Calculated properties

crystal & system & functional & remark & core-level Zr 3d5/2 binding energy (from the vacuum level of the adsorbate-free surface, calibrated to one measured line) [eV] \\
\hline
bare m-ZrO2(-111) surface & surface Zr atom (bonded to 6 O, and to S of the adsorbate; 1.1 Å below the adsorbate-free surface's top heavy atom) beside intact adsorbed BuSH, θ = 0.75 nm⁻² & HSE06 ΔSCF on r2SCAN+rVV10 geometries & its lab check passed, but had no case like this; its calibration, in a metal, may not carry over; at best metastable, as a reacted form is lower; less sure for a transition metal in a compound & 186.85 \\